- Cd₂S₃Se₂Zn₃ (R3m, no. 160): PBEsol calculated smallest direct gap 1.160 eV
- Ge2SiN4 (P21/m), -1.6% biaxial strain in the (010) plane: SevenNet-l3i5+D3(BJ) (machine-learned potential) energy relative to the unstrained cell 7.931 meV/atom, mean in-plane stress, positive in tension -6.848 GPa
- SSe₇Sn₄ (C2, no. 5): r2SCAN electron effective mass 0.28 electron masses
- WSe3 (P-421m), +0.8% biaxial strain in the (001) plane: PBE+D3(BJ) volume 34.0 Å³ per atom
- Sn3Ge5S4Se4, sheet, +3% biaxial strain in its plane: PBEsol calculated smallest direct gap 0.996 eV
- NbSb₂Ta₅ (P4̄m2, no. 115), (001)-plane biaxial strain: +1%: r2SCAN density of states within about 0.2 eV of the Fermi level 0.350 states/eV per atom, energy relative to the unstrained cell 4.739 meV/atom, mean in-plane stress, positive in tension 4.111 GPa
- Ge₃S₄Sn (Cm, no. 8): PBEsol formation energy -0.35 eV per atom
- BaS₃Sn₂ (Cmcm, no. 63): PBE density of states within about 0.4 eV of the Fermi level 0.319 states/eV per atom